Formula	Symmetry	Theory	Result
Cs4Pa3US12	Im-3m	r2SCAN+rVV10 shifted to the HSE06 gap	long-wavelength refractive index 2.68; electronic dielectric constant 7.17; real part of the complex refractive index at 589 nm 3.40; direct optical absorption onset E_onset at 1 μm⁻¹ 1.76 eV; calculated offset of the absorption onset above the band gap 0.01 eV; direct optical absorption onset E_onset at 10 μm⁻¹ 1.86 eV
ScAgAl2	P4/mmm	r²SCAN	imaginary part of the interband dielectric function at 0.5 eV 29; imaginary part of the interband dielectric function at 0.75 eV 43; imaginary part of the interband dielectric function at 1 eV 31; imaginary part of the interband dielectric function at 1.25 eV 20; imaginary part of the interband dielectric function at 1.5 eV 17; imaginary part of the interband dielectric function at 2 eV 18
Li6AtBr5	C2/m	r²SCAN	formation enthalpy -1.62 eV atom⁻¹
V6NiPt	Pm-3	r²SCAN	imaginary part of the interband dielectric function at 3 eV 18; imaginary part of the interband dielectric function at 5 eV 8.7